| Formula | Symmetry | System | Method | Substitution energy E_sub [eV] |
|---|---|---|---|---|
| SnSi4C5 | P3m1 | Ga substituting for Si (site 3 of 4), 1 in 12 | MACE-MPA-0 (machine-learned potential) | 1.18 |